ScMg2Au3 (space group P4/mmm) was studied in r²SCAN, where its NN Mg–Au separation equals 2.84 angstrom and its NN Sc–Au separation equals 2.90 angstrom.
Within r2SCAN+rVV10, Al(HPO4)(H2PO4)·H2O (space group P21/c, No. 14) is found to have a NN H–O separation of 0.98 angstrom, a NN P–O separation of 1.50 angstrom and a NN Al–O separation of 1.84 angstrom.
Ag2Hg7P8Br6 (space group C2/m, No. 12) was studied in r²SCAN, where its shortest P–P distance equals 2.15 angstrom, its NN Hg–P separation equals 2.41 angstrom, its NN Ag–P separation equals 2.60 angstrom and its NN Ag–Br separation equals 2.93 angstrom.
MgZrRh (space group P4/nmm, No. 129) was studied in r²SCAN, where its NN Zr–Rh separation equals 2.75 angstrom and its NN Mg–Rh separation equals 2.79 angstrom.
Within r²SCAN, Sr3PdGa10O20 (space group C2/m, No. 12) is found to have a NN Ga–O separation of 1.81 angstrom, a NN Pd–O separation of 1.98 angstrom and a NN Sr–O separation of 2.46 angstrom.
Within r2SCAN+rVV10, RbIrCl6 (space group R-3m, No. 166) is found to have a NN Ir–Cl separation of 2.30 angstrom and a NN Rb–Cl separation of 3.41 angstrom.
Within r²SCAN, PtZn5 (space group C2/m, No. 12) is found to have a shortest Zn–Zn distance of 2.69 angstrom and a NN Pt–Zn separation of 2.70 angstrom.
Within r2SCAN+rVV10, RbUS4 (space group C2/c, No. 15) is found to have a shortest S–S distance of 2.08 angstrom, a NN U–S separation of 2.59 angstrom and a NN Rb–S separation of 3.35 angstrom.
Y2Rh3PtIn2 (space group P3m1, No. 156) was studied in r²SCAN, where its NN Rh–In separation equals 2.70 angstrom, its NN Pt–In separation equals 2.74 angstrom, its NN Y–Rh separation equals 2.96 angstrom and its NN Y–Pt separation equals 2.97 angstrom.
Within r2SCAN+U, LiEuUF8 (space group I-4, No. 82) is found to have a NN Li–F separation of 1.91 angstrom, a NN U–F separation of 2.25 angstrom and a NN Eu–F separation of 2.29 angstrom.
CaRhSi4 (space group C2/m, No. 12) was studied in r²SCAN, where its NN Rh–Si separation equals 2.33 angstrom and its NN Ca–Si separation equals 2.98 angstrom.
CuHf2F11 (space group C2/c, No. 15) was studied in r²SCAN, where its NN Cu–F separation equals 1.87 angstrom and its NN Hf–F separation equals 1.89 angstrom.